First-principles data

r2SCAN+rVV10 run on LaGeS₃(102̄) [P2₁/c] finished: valence band maximum below the vacuum level = 5.44 eV
r2SCAN meta-GGA run on MAX-phase niobium gallium carbide finished: shear modulus = 112 GPa, tensile modulus = 280 GPa
a learned potential (on structures that it relaxed and DFT didn't) run on CrGeSbO6 [P-421m], ion: Cu, by: interstitial, directions: 1 finished: copper interstitial migration energy along the most favorable pathway (machine-learning potential) = 1.861 eV
r2SCAN meta-GGA run on Ca₂Au₆Sb(0001) [P3̄] finished: work function Φ = 3.47 eV
r2SCAN meta-GGA run on Mn3As2 [C2/m], (100) surface finished: specific surface energy = 0.88 J/m2
r2SCAN+rVV10 run on Cs2TaNiS4 [C2/c], neutral Ta vacancy finished: ΔM_tot per vacancy = -1 μB
B3LYP run on Pb7HgTi8O24 [P4mm] finished: calculated bandgap = 3.01 eV
r2SCAN meta-GGA run on Pd₅Te [C2/m] finished: bulk modulus B = 146 GPa
GGA-PBEsol run on antiperovskite Sc₃SnC(310) finished: specific surface energy = 1.80 J/m2
r2SCAN meta-GGA run on Zr₁₂Nb₄C₁₅Cl [R3m], nonmagnetic calculation finished: density ρ = 6.75 g/cm³, cohesive energy of the solid = 7.45 eV per atom, total DOS at the Fermi energy = 0.125 per eV per atom
r2SCAN meta-GGA run on 4H-barium ruthenium trioxide [P6₃/mmc] finished: bulk modulus B = 110 GPa
r2SCAN+rVV10 run on Ag₂HgSI₂ [Cmc2₁] finished: bulk modulus B = 30 GPa